{"formula": "Bi₂MgO₆", "sg": "P-31m", "xc": "r2SCAN", "volume [Å³ per atom]": 13}
{"formula": "Ag₂Nb₅", "sg": "I4/mmm", "xc": "r2SCAN", "volume [Å³ per atom]": 18}